compound	system	theory	remark	distance of the departing oxygen atom from the attacked niobium atom [Å]	r(Nb_attacked–N_molecule) [Å]	internuclear distance r from the transferred H to the N of the attacking molecule [Å]	interatomic distance between the departing O and the migrating H [Å]
a-Nb$_2$O$_5$	reaction Nb-O + NH3 → Nb-NH2 + H-O of one molecule with one Nb-O bond, at one 3.39 Å bond picked for a low transition state, with the attacked Nb bonded to 5 O, and the leaving O to 2 Nb at angles of 113° and 134° to the bond, with the molecule beside it, before it reacts	r2SCAN+rVV10	a learned potential made the glass; other bonds change too	3.37	3.48	1.02	2.89